crystal & space group & case & functional & result \\
\hline
FeCo$_{2}$ & I4/mmm & - & r²SCAN & bulk modulus 200 GPa \\
Zn$_{2}$NI & Pnma & (021) face & r²SCAN & surface energy 0.55 J/m2 \\
MnCo$_{3}$Ga$_{4}$ & P4/mmm & (104) face & r²SCAN & surface energy 1.43 J/m2 \\
MgZr$_{2}$Ga$_{2}$ & P4/mbm & (221) face & r²SCAN & surface energy 1.84 J/m2 \\
delafossite LuAgO$_{2}$ & - & - & HSE06 & calculated least direct gap 4.37 eV; calculated band gap with spin-orbit coupling 3.48 eV; density 8.26 g/cm³; energy above competing phases -14 meV/atom \\
Sc$_{2}$MoO$_{6}$ & P321 & - & r2SCANh & formation energy -3.08 eV/atom \\
Cu$_{2}$ZnSnSeS$_{3}$ & Cm & - & HSE06 & calculated least direct gap 1.00 eV \\
Ga2AlN3 & Imm2 & temperature: 300 & Boltzmann equation in the hybrid HSE06 & mean lattice thermal conductivity at 300 K by the Boltzmann equation in HSE06 128.58 W/(m K); lattice thermal conductivity in its worst direction at 300 K by the Boltzmann equation in HSE06 115.27 W/(m K); ratio of the best direction's lattice thermal conductivity to the worst's at 300 K by the Boltzmann equation in HSE06 1.32; mean width of the phonons, as a share of their frequency, at 300 K by the Boltzmann equation in HSE06 0.30 %; share of the lattice thermal conductivity that is tunnelling between modes at 300 K by the Boltzmann equation in HSE06 0.00 % \\
MgZn$_{2}$S$_{3}$ & Cmc2$_{1}$ & - & strained cells' stresses (r2SCAN) & longitudinal modulus, as AMSET was given it 110 GPa \\
chalcopyrite BeSiAs$_{2}$ & I$\bar{4}$2d & - & r2SCAN+rVV10 & lattice thermal conductivity in its best direction at 300 K by the Boltzmann equation in r2SCAN 129.45 W/(m K) \\
NaSrP & P$\bar{6}$2m & temperature: 300, bands: hse06, carriers: electrons, doping: 19 & perturbation theory (r2SCAN) & electronic permittivity, as AMSET was given it 6.7 \\
SrMgCr(PO4)2 & P-1 & - & r²SCAN & volume 11.8 Å³/atom \\